First-principles data

* amorphous Al2O3 surface with an OH density of 7.2 nm⁻², reaction MoCl5 → MoCl4* + Cl* at a full inhibitor layer of butylsilane (bound by SiH3(nBu) + H* → SiC4H11* + H2; 2.7 per nm²), 1.11 nm² cell: r2SCAN+rVV10 (remark: an unconfirmed saddle; one patch of a glass that a learned potential made; the slab has a lower form) Bader charge on the reacting Al atom in the transition state 2.57 e, Bader charge on the reacting O atom in the transition state -1.31 e, Bader charge on the reacting Mo atom in the transition state 2.18 e, Bader charge on the reacting Cl atom in the transition state -0.67 e